Simulation summary

formula & system & method & remark & result \\
\hline
otherwise clean Ge(001)-2×1 with in-plane strain ε∥ = −3.0% & reaction SiH2* → SiH* + H* (decomposition of an adsorbed fragment; the group's H moves to a surface Ge atom that is two bonds from its site) bridging the two atoms of one dimer (Ge and Ge), 2.41 nm² slab cell & transition-state theory on HSE06-D3(BJ)//r2SCAN+rVV10 & r2SCAN+rVV10 missed its lab check on barriers; the surface rearranged as it relaxed & log10 k (k in s⁻¹) at 300 °C -0.3; log10 k (k in s⁻¹) at 400 °C 1.6; log10 k (k in s⁻¹) at 500 °C 3.1 \\
peroxide center from intrinsic hole trapping (q = +2) in amorphous indium-gallium-zinc oxide with a metal atom ratio of 4:1:1 & localized within a few Å of an O site at the valence band maximum, originally coordinated by three In at 2.05, 2.11 and 2.15 Å & r²SCAN & a learned potential made the glass; not checked against measurements, and a related check on crystals missed; one site in one model & E_CBM - E(2+/0) 1.19 eV; E(2+/0) - E_VBM 0.09 eV \\
the gas-phase dissociative ionization e⁻ + SiCl(OSiH3) → SiCl + SiH3O⁺ (rearranged) + 2 e⁻ & - & r2SCAN-D4//ωB97X-D3(BJ) & not checked against measurements & thermodynamic threshold energy at 0 K 11.62 eV \\
BBrI⁻ + I dissociation channel of electron attachment to an isolated BBrI2 molecule & - & PBE0-D3(BJ)//ωB97X-D3(BJ) & not checked against measurements & thermodynamic threshold energy at 0 K 1.76 eV \\